{"compound": "reaction Ti(N(CH3)2)2(NH2)* → Ti(HN(CH3)2)(N(CH3)2)(NH)* on N/Ti-terminated TiN(100)", "method": "rev-vdW-DF2", "d(N–H) at the transition state for the bond being cleaved [angstrom]": 1.33, "N···H distance in the TS geometry (bond making) [angstrom]": 1.33, "magnitude of the imaginary frequency at the transition state in the rigid-slab approximation [1/cm]": 1469, "net Bader charge on the adsorbate in the activated complex [e]": -0.25, "ZPE difference between transition state and initial state [eV]": -0.12}